[r2SCAN+rVV10//rev-vdW-DF2] dissociation of surface-bound cyclo[C(CH2CH3)(SiH3)CHCHCHCH] into cyclo[C(CH2CH3)(SiH2)CHCHCHCH]* and H* on CoSi2(111) terminated by Si (remark: not checked against measurements): reaction energy for separately adsorbed reactants and products = -1.58 eV
[r2SCAN+rVV10] pristine W(110), reaction triazole → C2H2N3* + H* (by C-H scission; triazole = 1,2,4-triazole), cell footprint 1.13 nm² (remark: not checked against measurements): reaction energy from the separated reactants to the adsorbed products = -2.93 eV